Simulation summary

## intermetallic WOs2Zn (Fm-3m, #225)
r²SCAN results
net spin moment: 0.0 μ_B/atom

## sodium cobalt indium hydride Na2CoInH6 (Fm-3m, #225)
r²SCAN results
theoretical density: 3.58 g/cm3
energy relative to competing phases: 109 meV atom⁻¹
cohesive energy per atom: 2.43 eV per atom